First-principles data

Crystal  Case  Method  Remark  Result
gallium at the coincidence-lattice interface of copper (111) with the tantalum-terminated (0001) face of WC-type TaN  substitutional at the most loosely packed Cu site, 0.66 nm² per solute, 4:3 supercell matching, rotation 30°, in-plane strain in TaN of -0.6% and -0.6%  r²SCAN  not checked against measurements; an idealized interface, with no sites tried inside the TaN  segregation energy ΔE_seg from a bulk Cu substitutional site (negative if bound) -0.08 eV
Ni at the fcc Cu Σ13 (320)[001] symmetric tilt boundary  solute concentration at the boundary of 1 atom/0.69 nm²  RPBE  the same calculation in r2SCAN missed its lab check  E_seg at the most favorable segregation site, relative to a substitutional site in bulk Cu (negative if bound) 0.00 eV
Au at the coincidence interface of Cu(111) with O-terminated α-quartz SiO2(0001)  substituting on the most compressed Cu site, one solute atom per 0.66 nm², matched at 4:1 surface cells, rotated by 0°, SiO2 strained by 2.8% and 2.8%  r²SCAN  not checked against measurements; an idealized interface, with no sites tried inside the SiO2  segregation energy ΔE_seg from a bulk Cu substitutional site (negative if bound) 0.14 eV
V at the coincidence interface of Cu(111) with Si-terminated 3C-SiC(111)  one solute atom per 0.72 nm², matched at 13:9 surface cells, rotated by 13.9°, SiC strained by -1.4% and -1.4%  GGA-PBEsol  not checked against measurements; an idealized interface, with no sites tried inside the SiC  E_seg at the most favorable segregation site, relative to a substitutional site in bulk Cu (negative if bound) -0.91 eV
Sc at the Cu(111)/β-Si₃N₄(0001) coincidence interface  1 solute per 0.50 nm², 9:1 surface unit cell match, twist angle 0°, Si₃N₄ strain -0.3% and -0.3%  RPBE  not checked against measurements; an idealized interface, with no sites tried inside the Si3N4  E_seg at the most favorable segregation site, relative to a substitutional site in bulk Cu (negative if bound) -1.45 eV
zinc segregated at the Cu(001)∥TiN(001) coincidence interface  solute replacing Cu, d = 3.3 Å from the interface plane, solute density 1/0.83 nm⁻², coincidence cell 13:9, twist 33.7°, ε(TiN) = 1.5%, 1.5%  r²SCAN  not checked against measurements; an idealized interface, with no sites tried inside the TiN  segregation energy ΔE_seg from a bulk Cu substitutional site (negative if bound) -0.04 eV